Computed values

Calculations on HfCp(NMe2)3 adsorbed on hydroxylated β-Ga2O3(010), with 5.8 terminal OH and 5.8 bridging OH per nm² (coverage 0.73 per nm², intact) with r2SCAN+rVV10 (remark: at best metastable, as a reacted form is lower in r2SCAN+rVV10) yield a net Bader charge of the adsorbate of 0.08 e and an E_vac(after adsorption) − E_vac(before adsorption) of -0.58 eV.